{"compound": "rhombohedral Ge2Te3", "space_group": "R-3m", "method": "r²SCAN+rVV10", "lattice constant a [Å]": 3.992, "lattice constant c [Å]": 29.72, "density [g/cm³]": 6.413, "mean distance to the nearest neighbour [Å]": 2.822}
{"compound": "trigonal CdHg5Te6", "space_group": "P3m1", "system": "uniaxial [0001] strain of -0.8%", "method": "DFT (r2SCAN)", "lattice constant a [Å]": 4.659, "lattice constant c [Å]": 22.57, "density [g/cm³]": 7.360, "mean distance to the nearest neighbour [Å]": 2.840, "shortest distance from Te to its first shell of neighbours [Å]": 2.836, "longest distance from Te to its first shell of neighbours [Å]": 2.848}
{"compound": "tetragonal In2Sc2Zr", "space_group": "I4/mmm", "method": "DFT (r2SCAN)", "density of states within about 0.2 eV of the Fermi level [states/eV per atom]": 1.020, "Drude plasma energy (mean over directions) [eV]": 3.794, "Drude plasma energy (in the basal plane) [eV]": 4.420, "Drude plasma energy (along c) [eV]": 2.028, "resistivity times mean free path, ρλ (mean over directions) [10⁻¹⁶ Ω m²]": 13.81, "resistivity times mean free path, ρλ (in the basal plane) [10⁻¹⁶ Ω m²]": 10.30}
{"compound": "cubic YCo2Sn", "space_group": "Fm-3m", "method": "hybrid DFT (HSE06)", "remark": "doubtful", "volume [Å³/atom]": 18}
{"compound": "PtNi4", "space_group": "I4/m", "method": "DFT-PBEsol", "volume [Å³/atom]": 11}
{"compound": "hexagonal BaRh3Al2", "space_group": "P6/mmm", "system": "keeping the BaRh3Sn2 lattice", "method": "DFT (r2SCAN)", "mean distance to the nearest neighbour [Å]": 2.792, "mean distance from the Al site to its 6 nearest neighbours [Å]": 2.651}
{"compound": "hexagonal CuAg3", "space_group": "P-6m2", "method": "DFT-PBEsol", "remark": "without LO-TO splitting", "highest zone-center phonon frequency [cm-1]": 209}
{"compound": "rhombohedral Mg2In2O5", "space_group": "R3m", "system": "uniaxial [0001] strain of +1.5%", "method": "PET-MAD-S 1.6 (machine-learned potential)", "volume [Å³/atom]": 13}